According to r²SCAN, the Va_Hf defect in monoclinic HfO2 [P2_1/c, no. 14] (net spin 1 μB at charge -1 and 0 μB at charge -2, in a metastable form at charge -1) (remark: one charge is never the lowest (negative U); the host also self-traps holes; such energies were too low in their lab check) has a vertical photoionization energy (hole release from charge -1) of 2.68 eV.